First-principles data

## NaZnF3 in Pnma
r2SCAN+rVV10 results
m*_DOS,e: 0.50 m_0
hole density-of-states effective mass: 6.06 m_0
minimum interband spacing to the next-higher band over near-edge electron states: 2.53 eV
m*e along the lightest axis: 0.50 m_0
heaviest principal electron mass: 0.51 m_0
splitting between the spin-up and spin-down conduction band minima: 0.00 eV

## β-NaFeO2-type lithium gallium diselenide
r2SCAN+rVV10 results
m*_DOS,e: 0.30 m_0
hole density-of-states effective mass: 1.09 m_0
minimum interband spacing to the next-higher band over near-edge electron states: 0.43 eV
m*e along the lightest axis: 0.27 m_0
heaviest principal electron mass: 0.37 m_0
splitting between the spin-up and spin-down conduction band minima: 0.00 eV

## rocksalt lead polonide
r²SCAN results
m*_DOS,e: 0.31 m_0
hole density-of-states effective mass: 0.56 m_0
average effective mass of holes with the r²SCAN functional: 0.16 m_0
minimum interband spacing to the next-higher band over near-edge electron states: 0.73 eV
m*e along the lightest axis: 0.12 m_0
heaviest principal electron mass: 0.12 m_0

## HgO₂Pb in R3̄m, no. 166
r²SCAN results
m*_DOS,e: 1.43 m_0
hole density-of-states effective mass: 6.32 m_0
average effective mass of holes with the r²SCAN functional: 1.29 m_0
minimum interband spacing to the next-higher band over near-edge electron states: 1.40 eV
m*e along the lightest axis: 0.42 m_0
heaviest principal electron mass: 0.44 m_0

## AlCuHg₂Te₄ in Pmn2₁, no. 31
r2SCAN+rVV10 results
m*_DOS,e: 0.06 m_0
hole density-of-states effective mass: 0.93 m_0
minimum interband spacing to the next-higher band over near-edge electron states: 0.38 eV
m*e along the lightest axis: 0.06 m_0
heaviest principal electron mass: 0.07 m_0
splitting between the spin-up and spin-down conduction band minima: 0.00 eV

## PbGeO₃ (lead metagermanate) in R3̄, no. 148
r²SCAN results
m*_DOS,e: 0.95 m_0
hole density-of-states effective mass: 3.48 m_0
minimum interband spacing to the next-higher band over near-edge electron states: 0.62 eV
m*e along the lightest axis: 0.52 m_0
heaviest principal electron mass: 0.68 m_0
splitting between the spin-up and spin-down conduction band minima: 0.00 eV

## Be16Si16BiAs31 in C2
r2SCAN, without spin-orbit coupling, at 300 K results
m*_DOS,e: 0.75 m_0
hole density-of-states effective mass: 0.73 m_0

## ilmenite-type ZnSnO3 in R-3
r²SCAN results
m*_DOS,e: 0.22 m_0
hole density-of-states effective mass: 11.87 m_0
minimum interband spacing to the next-higher band over near-edge electron states: 3.93 eV
m*e along the lightest axis: 0.22 m_0
heaviest principal electron mass: 0.23 m_0
splitting between the spin-up and spin-down conduction band minima: 0.00 eV

## schiavinatoite (BNbO₄)
r2SCAN+rVV10 results
m*_DOS,e: 8.93 m_0
hole density-of-states effective mass: 3.27 m_0
minimum interband spacing to the next-higher band over near-edge electron states: 0.56 eV
m*e along the lightest axis: 4.65 m_0
heaviest principal electron mass: 5.44 m_0
splitting between the spin-up and spin-down conduction band minima: 0.00 eV

## chalcopyrite-type zinc germanium diphosphide
r2SCAN, without spin-orbit coupling, at 300 K results
m*_DOS,e: 1.12 m_0
hole density-of-states effective mass: 0.53 m_0

## Na₂ZnSiO₄ (sodium zinc orthosilicate) in Pc, no. 7
a calculation of effective masses (r2SCAN on HSE06's structure, without spin-orbit coupling) results
m*_DOS,e: 0.44 m_0
hole density-of-states effective mass: 10.32 m_0
average effective mass of holes: 5.52 m_0
minimum interband spacing to the next-higher band over near-edge electron states: 3.15 eV
m*e along the lightest axis: 0.43 m_0
heaviest principal electron mass: 0.45 m_0

## NaAlMo₂O₈ (sodium aluminum molybdate) in C2/c, no. 15
r2SCAN+rVV10 results
m*_DOS,e: 6.22 m_0
hole density-of-states effective mass: 6.66 m_0
minimum interband spacing to the next-higher band over near-edge electron states: 0.07 eV
m*e along the lightest axis: 3.17 m_0
heaviest principal electron mass: 45.99 m_0
splitting between the spin-up and spin-down conduction band minima: 0.00 eV

## Al₃CuP₂Se₂ in P4̄m2, no. 115
r2SCAN+rVV10 results
m*_DOS,e: 0.94 m_0
hole density-of-states effective mass: 3.38 m_0
minimum interband spacing to the next-higher band over near-edge electron states: 0.00 eV
m*e along the lightest axis: 0.31 m_0
heaviest principal electron mass: 4.37 m_0
splitting between the spin-up and spin-down conduction band minima: 0.00 eV

## N₆WZr₃ in Ia3̄, no. 206
r²SCAN results
m*_DOS,e: 0.72 m_0
hole density-of-states effective mass: 1.50 m_0
minimum interband spacing to the next-higher band over near-edge electron states: 0.33 eV
m*e along the lightest axis: 0.77 m_0
heaviest principal electron mass: 0.77 m_0
splitting between the spin-up and spin-down conduction band minima: 0.00 eV

## Ca₃GeN₃ in R3̄, no. 148
r²SCAN results
m*_DOS,e: 0.91 m_0
hole density-of-states effective mass: 3.18 m_0
minimum interband spacing to the next-higher band over near-edge electron states: 2.12 eV
m*e along the lightest axis: 0.73 m_0
heaviest principal electron mass: 1.38 m_0
splitting between the spin-up and spin-down conduction band minima: 0.00 eV

## HgMg₂S₃ in Cmc2₁, no. 36
a calculation of effective masses (r2SCAN on HSE06's structure, without spin-orbit coupling) results
m*_DOS,e: 0.28 m_0
hole density-of-states effective mass: 2.63 m_0
average effective mass of holes: 1.92 m_0
minimum interband spacing to the next-higher band over near-edge electron states: 1.00 eV
m*e along the lightest axis: 0.28 m_0
heaviest principal electron mass: 0.31 m_0

## CuAuGa2O4 in P-6m2
r²SCAN results
m*_DOS,e: 0.47 m_0
hole density-of-states effective mass: 4.63 m_0
minimum interband spacing to the next-higher band over near-edge electron states: 1.37 eV
m*e along the lightest axis: 0.35 m_0
heaviest principal electron mass: 0.56 m_0
splitting between the spin-up and spin-down conduction band minima: 0.00 eV

## Cd₃SnTe₁₂Zn₈ in P1, no. 1
r2SCAN, at 300 K results
m*_DOS,e: 0.15 m_0
hole density-of-states effective mass: 1.72 m_0

## AlGa₃O₆ in R3̄, no. 148
r2SCAN+rVV10 results
m*_DOS,e: 0.29 m_0
hole density-of-states effective mass: 13.49 m_0
minimum interband spacing to the next-higher band over near-edge electron states: 2.75 eV
m*e along the lightest axis: 0.29 m_0
heaviest principal electron mass: 0.31 m_0
splitting between the spin-up and spin-down conduction band minima: 0.00 eV

## Cd₄S₅Zn in P6₃mc, no. 186
r²SCAN results
m*_DOS,e: 0.18 m_0
hole density-of-states effective mass: 1.94 m_0
minimum interband spacing to the next-higher band over near-edge electron states: 0.24 eV
m*e along the lightest axis: 0.17 m_0
heaviest principal electron mass: 0.18 m_0
splitting between the spin-up and spin-down conduction band minima: 0.00 eV

## As₁₂Ge₈Mg₈NP₃ in C2, no. 5
r2SCAN, without spin-orbit coupling, at 300 K results
m*_DOS,e: 0.20 m_0
hole density-of-states effective mass: 0.82 m_0

## GaO₆Sc₃ in Ia3̄, no. 206
r2SCAN+rVV10 results
m*_DOS,e: 0.48 m_0
hole density-of-states effective mass: 18.96 m_0
minimum interband spacing to the next-higher band over near-edge electron states: 1.17 eV
m*e along the lightest axis: 0.49 m_0
heaviest principal electron mass: 0.49 m_0
splitting between the spin-up and spin-down conduction band minima: 0.00 eV

## Mg₂O₃Zn in P3̄m1, no. 164
r2SCAN+rVV10 results
m*_DOS,e: 0.34 m_0
hole density-of-states effective mass: 4.45 m_0
minimum interband spacing to the next-higher band over near-edge electron states: 3.23 eV
m*e along the lightest axis: 0.34 m_0
heaviest principal electron mass: 0.35 m_0
splitting between the spin-up and spin-down conduction band minima: 0.00 eV

## Cr₃S₅Tl in C2/m, no. 12
r2SCAN+rVV10 results
m*_DOS,e: 3.00 m_0
hole density-of-states effective mass: 0.82 m_0
minimum interband spacing to the next-higher band over near-edge electron states: 0.09 eV
m*e along the lightest axis: 1.39 m_0
heaviest principal electron mass: 5.67 m_0
splitting between the spin-up and spin-down conduction band minima: 0.03 eV